We ran r2SCAN+rVV10 with HSE06 band edges on a vanadium substitutional on Mg in Mg4 Se5 Zn1 (space group R3m, No. 160) (Wyckoff position 3a at (0, 0, 0.4), chemical potentials most favourable to the defect) and found that its formation energy with Fermi level in mid gap is 0.93 eV. We ran r2SCAN with HSE06 band edges on a S_{As} center in As5 Co5 Ta4 (space group I-4, No. 82) (growth environment most conducive to this defect, lattice site 2c (0, 0.5, 0.25)) and found that its formation energy with Fermi level in mid gap is 0.96 eV.